Simulation summary

r2SCAN meta-GGA run on tetragonal intermetallic Ba2Pt4AgIn3 in P-4m2, no. 115 finished: volume-normalized absorption cross section of a small nanosphere in water (400–700 nm) = 25 μm²/μm³, volume-normalized absorption cross section of a small nanosphere in water (700–1350 nm) = 6.1 μm²/μm³
r²SCAN+rVV10 run on Sb2Se2BrCl in P3m1 finished: effective hole mass parallel to the ab plane = 1.4 mₑ, hole effective mass along [001] = 0.64 mₑ
r²SCAN+U run on LaUO4 in R-3m finished: energy separation to the next valence band of the same spin = 1.46 eV
r2SCAN meta-GGA run on tetragonal intermetallic HfRhCuZn in I-4m2, no. 119 finished: wavelength at the reflectance minimum = 460 nm, dip reflectivity R_dip = 45 %